First-principles data

Ni in place of Si at the coincidence-lattice heterointerface of C54 TiSi2(001) and Si-terminated 3C-SiC(111), most stable site, solute coverage 1 atom/0.59 nm², coincidence of 3:7 surface cells, twist angle 10.7°, in-plane strain in SiC of 1.6% and 1%, axes ordered a < b < c / r²SCAN (remark: an idealized interface, with no sites tried inside the SiC) / shortest Ni–Si interatomic distance involving the solute: 2.30 angstrom / shortest Ni–Ti interatomic distance involving the solute: 2.56 angstrom / Bader charge of the Ni solute: -0.53 e / magnetic moment of the Ni solute (Hirshfeld): 0.00 μ_B / V_Vor(Ni solute): 14.0 Å^3